Computed values

crystal & space group & system & method & adsorption energy of H by RPBE [eV] & adsorption energy of N by RPBE [eV] & adsorption energy of H less that of N by RPBE [eV] \\
\hline
Li3Ba3Zn2P2 & R3m & (0001) surface & RPBE & -0.45 & -0.52 & 0.07 \\